Crystal  Space group  System  expt.  Functional  Remark  Result
SrLa2SnO6  P2_1/c, monoclinic  (0 0 1) facet, 12.0 Å film  -  r2SCAN meta-GGA  -  surface formation energy 0.87 J/m2
MgCd3Ta2Pd18  I4mm  -  -  DFT (PBEsol)  -  DOS within ~0.4 eV of E_F 0.708 states/eV per atom; E_mix (ref. Mg2TaPd9 and Cd2TaPd9, both P4/mmm) 0.487 meV/atom
Y2CS  P63/mmc  Si substituting for C, 1 in 8  -  r2SCAN+SOC  -  calculated E_LUMO − E_HOMO 0.000 eV
Ca3Ir4Sn4  I-43m, cubic  (1 0 0) facet, 8.0 Å film  -  HSE06 hybrid DFT  doubtful: it includes the strain energy of another functional's geometry  surface formation energy 1.41 J/m2
Co2ZrSi2  I4/mmm, tetragonal  In_Co center, 10% In  -  r2SCAN meta-GGA  -  a 3.754 Å; length of lattice vector c 9.791 Å; average bond length at the dopant site (4 nearest neighbors) 2.477 Å; per-atom volume change ΔV/V_0 3.904 %
La4PdZn  P4/mcc  (101) surface, 7.0 Å film  -  WC  -  E_vac − E_F 2.22 eV
rock-salt ScN  Fm-3m, cubic  Pb_Sc center, 1 in 16  -  r2SCAN meta-GGA  -  a 4.531 Å; average bond length at the dopant site (6 nearest neighbors) 2.326 Å; per-atom volume change ΔV/V_0 1.408 %
Pb2Sn4S3Se3  P2/m, monoclinic  (1 1 0) facet, 3.6 Å film  -  vdW-DF2  -  calculated E_g (direct) 0.486 eV
VNi2Al  P4/mmm, tetragonal  (1 1 0) facet, 9.3 Å film  -  SG4  -  E_vac − E_F 4.49 eV
WMo2Ru3  P-6m2  (11-20) surface, 5.5 Å film  -  r2SCAN meta-GGA  -  E_vac − E_F 4.41 eV
Sc6AlGaO  F-43m, cubic  -  -  DFT-LDA  -  transverse sound velocity v_t of the polycrystalline aggregate 3.568 km/s; Debye temperature from elastic constants 453.4 K
FePd2Ni5  I4/mmm  (100) surface, 5.5 Å film  -  HSE06 hybrid DFT  -  calculated band gap E_g 0.00 eV
Sc2BiSe  R-3m  Ti substituting for Sc, 1 in 14  -  DFT (PBEsol)  -  DOS within ~0.4 eV of E_F 0.512 states/eV per atom
Hf2Ta3Mo3C8  P1, triclinic  Ta_Hf (q = 0) center (site 1 of 2), 32-atom cell  -  DFT (PBEsol)  doubtful: the cells may differ in a second way, such as a distortion that only some of them made, so their differences needn't come from the stated change  DOS within ~0.4 eV of E_F 0.306 states/eV per atom
Si7C3Ge4  P1, triclinic  Sn_Si center (site 6 of 7), 1 in 14  -  r2SCAN meta-GGA  -  ΔE_sub 0.48 eV
chalcopyrite ZnSiP2  -  Sn_Si center, 1 in 8  undoped ZnSiP2 (chalcopyrite, I-42d): band gap = 2.07 eV (pseudodirect)  DSH  -  calculated largest energy gap near the Fermi level 2.028 eV; calculated E_LUMO − E_HOMO 2.028 eV
SnGeSi2O8  P-4, tetragonal  Ge_Si (q = 0) center, 24-atom cell, from the pure elements  -  DFT (PBEsol)  -  formation energy 3.55 eV
InSb2Te4  R-3m, rhombohedral  two-dimensional (2D) nanosheet, 2 layers  -  HSE06+D3(BJ)  -  E_vac − E_F 4.59 eV
Fe3Ge  Pm-3m  -  -  r2SCAN meta-GGA  -  DOS within ~0.4 eV of E_F 0.466 states/eV per atom; spin polarisation of the electronic states near the Fermi level -4.43 %; isotropic shear modulus μ (Hill approximation) 72.99 GPa; aggregate Young's modulus Y (VRH) 190.8 GPa; elastic stiffness coefficient c11 217.0 GPa; elastic stiffness coefficient c12 138.5 GPa
CsHIF7  P-1, triclinic  K_Cs center, 1 in 4  -  DFT-LDA  doubtful: it includes the strain energy of another functional's geometry  ΔE_sub 0.35 eV
CuBC4N4  P-43m, cubic  Co_Cu center, 1 in 4  -  PBEsol+U  -  net spin magnetic moment per cell 2 μB; maximum spin magnetic moment on a single atom 2.161 μB
Hf2MnIn  P4/mmm, tetragonal  -  -  DFT (PBEsol)  -  cell volume per atom 18.2 Å³/atom
Mg6AuGa  I4/mmm, tetragonal  (1 0 0) facet, 4.9 Å film  -  DFT (PBEsol)  -  surface formation energy 0.71 J/m2
2H-WSe2  -  Ce_W center, 1 in 8  -  PET-OMat-S+D3(BJ) (machine-learned potential)  -  ΔE_sub -0.03 eV